Sr2SiO4 (#70), (010) slab, 12.7 Å slab
functional: mTASK
valence band maximum below the vacuum level: 4.66 eV

CsRbHCl (#160), (11-20) slab, 4.5 Å slab
functional: HSE06 hybrid DFT
valence band maximum below the vacuum level: 4.37 eV

rock-salt AgF, (001) slab, 7.3 Å slab
functional: r2SCAN meta-GGA
valence band maximum below the vacuum level: 5.50 eV

Sn4SSe7 (#8), sheet, 1L
functional: HSE06+D3(BJ)
remark: doubtful
valence band maximum below the vacuum level: 6.53 eV

RbScTe2 (#194), (11-20) slab, 4.3 Å slab
functional: HISS+SOC
valence band maximum below the vacuum level: 5.47 eV

Bi3SbS6, (110) film, thickness t ≈ 8 Å (ordered-cell indices), Se substitution at the outermost S sites
functional: DFT (PBEsol)
valence band maximum below the vacuum level: 5.17 eV

Cd4HgS3Te2 (Cm), (010) surface, 4.3 Å film
functional: HISS
valence band maximum below the vacuum level: 6.42 eV

La2AsSb (P63/mmc), (11-20) surface, 6.6 Å film
functional: r2SCAN meta-GGA
valence band maximum below the vacuum level: 3.60 eV

Zr3S2Se4 (#12), sheet, 1L
functional: DFT-LDA
valence band maximum below the vacuum level: 5.98 eV

Sr2HgAsSb (Cmc21), (100) surface, 6.9 Å film
functional: r2SCAN+D3(BJ)
valence band maximum below the vacuum level: 4.02 eV

TlSe-type InGaSe2 (I4/mcm), (100) surface, 4.1 Å film
functional: r2SCAN meta-GGA
valence band maximum below the vacuum level: 5.56 eV

Li2O (Pnma), (001) surface, 5.8 Å film
functional: HSE12s
valence band maximum below the vacuum level: 4.68 eV